r²SCAN run on ZrBaP2 (R-3m) finished: surface energy weighted by Wulff facet area fractions = 0.51 J/m^2, Wulff area ratio A_{hkl}/A_total for the dominant form = 98 %, flatness of the minimum-surface-energy crystal shape = 1, elongation of the equilibrium crystal habit = 1.11, sphericity Ψ of the equilibrium particle shape = 0.81, energy of formation for a particle 5 nanometres in size = -1.241 eV atom⁻¹
r²SCAN run on CrTlTeO6 (P-31c) (remark: with most of the surface rearranged) finished: surface energy weighted by Wulff facet area fractions = 0.73 J/m^2, flatness of the minimum-surface-energy crystal shape = 1.94, elongation of the equilibrium crystal habit = 1, sphericity Ψ of the equilibrium particle shape = 0.89, energy of formation for a particle 5 nanometres in size = -1.345 eV atom⁻¹
r²SCAN run on Ca3CsSiAs (P4/nmm) finished: surface energy weighted by Wulff facet area fractions = 0.27 J/m^2, Wulff area ratio A_{hkl}/A_total for the dominant form = 60 %, flatness of the minimum-surface-energy crystal shape = 4.13, elongation of the equilibrium crystal habit = 1, energy of formation for a particle 5 nanometres in size = -0.636 eV atom⁻¹
r²SCAN+rVV10 run on Al2Ga7Ti8Li2Na (P4/nmm) finished: surface energy weighted by Wulff facet area fractions = 0.51 J/m^2, Wulff area ratio A_{hkl}/A_total for the dominant form = 78 %, flatness of the minimum-surface-energy crystal shape = 6.6, elongation of the equilibrium crystal habit = 1, sphericity Ψ of the equilibrium particle shape = 0.54, energy of formation for a particle 5 nanometres in size = -0.323 eV atom⁻¹
r²SCAN+rVV10 run on Bi4Sr3O9 (P3) (remark: with most of the surface rearranged) finished: surface energy weighted by Wulff facet area fractions = 0.46 J/m^2, Wulff area ratio A_{hkl}/A_total for the dominant form = 68 %, flatness of the minimum-surface-energy crystal shape = 1, energy of formation for a particle 5 nanometres in size = -1.854 eV atom⁻¹
r²SCAN+rVV10 run on NaHf8Cu4Si8As4Te2Se2Cl (I4/mmm) finished: surface energy weighted by Wulff facet area fractions = 0.42 J/m^2, Wulff area ratio A_{hkl}/A_total for the dominant form = 80 %, flatness of the minimum-surface-energy crystal shape = 8.76, elongation of the equilibrium crystal habit = 1, sphericity Ψ of the equilibrium particle shape = 0.47
r²SCAN run on Y2La4O9 (C2/m) finished: surface energy weighted by Wulff facet area fractions = 0.89 J/m^2, Wulff area ratio A_{hkl}/A_total for the dominant form = 25 %, flatness of the minimum-surface-energy crystal shape = 1.13, elongation of the equilibrium crystal habit = 1.18, sphericity Ψ of the equilibrium particle shape = 0.89, energy of formation for a particle 5 nanometres in size = -3.607 eV atom⁻¹
r²SCAN run on K2SiO3 (Cmce) finished: surface energy weighted by Wulff facet area fractions = 0.36 J/m^2, Wulff area ratio A_{hkl}/A_total for the dominant form = 50 %, flatness of the minimum-surface-energy crystal shape = 1.36, elongation of the equilibrium crystal habit = 2.31, sphericity Ψ of the equilibrium particle shape = 0.74, energy of formation for a particle 5 nanometres in size = -2.482 eV atom⁻¹
r²SCAN run on Hf2Al2CsF15 (C2) (remark: with most of the surface rearranged) finished: surface energy weighted by Wulff facet area fractions = 0.41 J/m^2, Wulff area ratio A_{hkl}/A_total for the dominant form = 38 %
r²SCAN run on Ni8La3CsGe8 (P2/c) finished: surface energy weighted by Wulff facet area fractions = 0.64 J/m^2, Wulff area ratio A_{hkl}/A_total for the dominant form = 62 %, flatness of the minimum-surface-energy crystal shape = 3.42, elongation of the equilibrium crystal habit = 1.02, sphericity Ψ of the equilibrium particle shape = 0.72, energy of formation for a particle 5 nanometres in size = -0.439 eV atom⁻¹
r²SCAN+rVV10 run on CsScTe4 (C2/m) finished: surface energy weighted by Wulff facet area fractions = 0.26 J/m^2, Wulff area ratio A_{hkl}/A_total for the dominant form = 30 %, flatness of the minimum-surface-energy crystal shape = 1.67, elongation of the equilibrium crystal habit = 1.17, sphericity Ψ of the equilibrium particle shape = 0.87, energy of formation for a particle 5 nanometres in size = -0.856 eV atom⁻¹
r²SCAN run on Mo6Hg (P4/nmm) finished: surface energy weighted by Wulff facet area fractions = 1.05 J/m^2, Wulff area ratio A_{hkl}/A_total for the dominant form = 71 %, flatness of the minimum-surface-energy crystal shape = 4.72, elongation of the equilibrium crystal habit = 1, sphericity Ψ of the equilibrium particle shape = 0.63, energy of formation for a particle 5 nanometres in size = 0.341 eV atom⁻¹
GGA-PBEsol run on W3CaLi4O12 (P2/c) finished: surface energy weighted by Wulff facet area fractions = 0.40 J/m^2, Wulff area ratio A_{hkl}/A_total for the dominant form = 63 %, flatness of the minimum-surface-energy crystal shape = 1.96, elongation of the equilibrium crystal habit = 1.14, sphericity Ψ of the equilibrium particle shape = 0.80, energy of formation for a particle 5 nanometres in size = -2.353 eV atom⁻¹
r²SCAN+U run on harmunite (calcium ferrite) finished: surface energy weighted by Wulff facet area fractions = 1.28 J/m^2, Wulff area ratio A_{hkl}/A_total for the dominant form = 35 %, flatness of the minimum-surface-energy crystal shape = 1.17, elongation of the equilibrium crystal habit = 1.02, sphericity Ψ of the equilibrium particle shape = 0.94, energy of formation for a particle 5 nanometres in size = -2.083 eV atom⁻¹
r²SCAN run on NiGeP (P2_1/c) finished: surface energy weighted by Wulff facet area fractions = 1.11 J/m^2, Wulff area ratio A_{hkl}/A_total for the dominant form = 24 %, flatness of the minimum-surface-energy crystal shape = 1.26, elongation of the equilibrium crystal habit = 1.1, sphericity Ψ of the equilibrium particle shape = 0.91, energy of formation for a particle 5 nanometres in size = -0.146 eV atom⁻¹
r²SCAN+rVV10 run on Cs3Ga3Te2S4 (C2/c) finished: surface energy weighted by Wulff facet area fractions = 0.22 J/m^2, Wulff area ratio A_{hkl}/A_total for the dominant form = 36 %, flatness of the minimum-surface-energy crystal shape = 1.14, elongation of the equilibrium crystal habit = 2.43, sphericity Ψ of the equilibrium particle shape = 0.82, energy of formation for a particle 5 nanometres in size = -1.043 eV atom⁻¹
r²SCAN run on BiAsO3 (P2_12_12) finished: surface energy weighted by Wulff facet area fractions = 0.19 J/m^2, flatness of the minimum-surface-energy crystal shape = 1.25, elongation of the equilibrium crystal habit = 2.56, sphericity Ψ of the equilibrium particle shape = 0.79, energy of formation for a particle 5 nanometres in size = -1.223 eV atom⁻¹
r²SCAN run on BaGeO3 (P212121) finished: surface energy weighted by Wulff facet area fractions = 0.61 J/m^2, Wulff area ratio A_{hkl}/A_total for the dominant form = 40 %, flatness of the minimum-surface-energy crystal shape = 1.55, elongation of the equilibrium crystal habit = 1.03, sphericity Ψ of the equilibrium particle shape = 0.88, energy of formation for a particle 5 nanometres in size = -2.398 eV atom⁻¹
r²SCAN+rVV10 run on NbCu2RbSe2S2 (P-4) finished: surface energy weighted by Wulff facet area fractions = 0.29 J/m^2, Wulff area ratio A_{hkl}/A_total for the dominant form = 74 %, flatness of the minimum-surface-energy crystal shape = 1, elongation of the equilibrium crystal habit = 2.33, energy of formation for a particle 5 nanometres in size = -0.815 eV atom⁻¹
r²SCAN run on WC-type NbN (P-6m2) finished: surface energy weighted by Wulff facet area fractions = 3.03 J/m^2, flatness of the minimum-surface-energy crystal shape = 1, elongation of the equilibrium crystal habit = 1.12, sphericity Ψ of the equilibrium particle shape = 0.98, energy of formation for a particle 5 nanometres in size = -1.079 eV atom⁻¹
r²SCAN run on LaNaSi4 (P-3m1), face: (0 0 1) finished: surface energy weighted by Wulff facet area fractions = 0.64 J/m^2, Wulff area ratio A_{hkl}/A_total for the dominant form = 24 %, flatness of the minimum-surface-energy crystal shape = 1.43, elongation of the equilibrium crystal habit = 1, sphericity Ψ of the equilibrium particle shape = 0.93, energy of formation for a particle 5 nanometres in size = -0.193 eV atom⁻¹
r²SCAN+rVV10 run on NbBiCs5O3 (Cmc2_1) finished: surface energy weighted by Wulff facet area fractions = 0.21 J/m^2, Wulff area ratio A_{hkl}/A_total for the dominant form = 47 %, flatness of the minimum-surface-energy crystal shape = 1.26, elongation of the equilibrium crystal habit = 1.13, sphericity Ψ of the equilibrium particle shape = 0.91, energy of formation for a particle 5 nanometres in size = -1.510 eV atom⁻¹
r²SCAN run on Pd5Ra (P6/mmm) finished: surface energy weighted by Wulff facet area fractions = 1.20 J/m^2, Wulff area ratio A_{hkl}/A_total for the dominant form = 31 %, flatness of the minimum-surface-energy crystal shape = 1, elongation of the equilibrium crystal habit = 1.16, sphericity Ψ of the equilibrium particle shape = 0.97, energy of formation for a particle 5 nanometres in size = -0.116 eV atom⁻¹
r²SCAN run on Ti35N36 (P3m1) finished: surface energy weighted by Wulff facet area fractions = 0.79 J/m^2, Wulff area ratio A_{hkl}/A_total for the dominant form = 81 %, flatness of the minimum-surface-energy crystal shape = 7.86, elongation of the equilibrium crystal habit = 1, energy of formation for a particle 5 nanometres in size = -1.780 eV atom⁻¹
r²SCAN run on Os2BaB2 (I4/mmm), face: (0 0 1) finished: surface energy weighted by Wulff facet area fractions = 1.33 J/m^2, Wulff area ratio A_{hkl}/A_total for the dominant form = 42 %, flatness of the minimum-surface-energy crystal shape = 2.11, elongation of the equilibrium crystal habit = 1, sphericity Ψ of the equilibrium particle shape = 0.86, energy of formation for a particle 5 nanometres in size = -0.051 eV atom⁻¹
r²SCAN run on Cu2PdLa4Si3HCl (R3m) finished: surface energy weighted by Wulff facet area fractions = 0.62 J/m^2, Wulff area ratio A_{hkl}/A_total for the dominant form = 60 %, flatness of the minimum-surface-energy crystal shape = 3.43, elongation of the equilibrium crystal habit = 1
r²SCAN run on AlWTi2 (Fm-3m), face: (1 0 0) finished: surface energy weighted by Wulff facet area fractions = 2.46 J/m^2, Wulff area ratio A_{hkl}/A_total for the dominant form = 43 %, flatness of the minimum-surface-energy crystal shape = 1, elongation of the equilibrium crystal habit = 1, sphericity Ψ of the equilibrium particle shape = 0.98, energy of formation for a particle 5 nanometres in size = 0.027 eV atom⁻¹
r²SCAN+rVV10 run on CsC8Bi3 (P2_1/m) finished: surface energy weighted by Wulff facet area fractions = 0.36 J/m^2, Wulff area ratio A_{hkl}/A_total for the dominant form = 76 %, flatness of the minimum-surface-energy crystal shape = 6.15, elongation of the equilibrium crystal habit = 1.12, energy of formation for a particle 5 nanometres in size = 0.064 eV atom⁻¹
r²SCAN+rVV10 run on Ni3CuTe8 (P-3m1) finished: surface energy weighted by Wulff facet area fractions = 0.44 J/m^2, Wulff area ratio A_{hkl}/A_total for the dominant form = 32 %, flatness of the minimum-surface-energy crystal shape = 1.63, elongation of the equilibrium crystal habit = 1, sphericity Ψ of the equilibrium particle shape = 0.89, energy of formation for a particle 5 nanometres in size = -0.096 eV atom⁻¹
r²SCAN run on HfTiO4 (P2/c) finished: surface energy weighted by Wulff facet area fractions = 1.17 J/m^2, Wulff area ratio A_{hkl}/A_total for the dominant form = 31 %, flatness of the minimum-surface-energy crystal shape = 1.18, elongation of the equilibrium crystal habit = 1.34, sphericity Ψ of the equilibrium particle shape = 0.89, energy of formation for a particle 5 nanometres in size = -3.444 eV atom⁻¹
r²SCAN run on Sc3ZrC2NHF (R3m) finished: surface energy weighted by Wulff facet area fractions = 0.55 J/m^2, Wulff area ratio A_{hkl}/A_total for the dominant form = 72 %, flatness of the minimum-surface-energy crystal shape = 5.49, elongation of the equilibrium crystal habit = 1, sphericity Ψ of the equilibrium particle shape = 0.56, energy of formation for a particle 5 nanometres in size = -1.531 eV atom⁻¹
r²SCAN run on PdLiH2 (I4_1/amd) finished: surface energy weighted by Wulff facet area fractions = 0.66 J/m^2, Wulff area ratio A_{hkl}/A_total for the dominant form = 48 %, flatness of the minimum-surface-energy crystal shape = 1, elongation of the equilibrium crystal habit = 1.26, sphericity Ψ of the equilibrium particle shape = 0.93, energy of formation for a particle 5 nanometres in size = -0.346 eV atom⁻¹